We ran r²SCAN on Cd1 Cu2 O4 (I4₁/a, tetragonal) and found that its volume is 10.7 Å3/atom.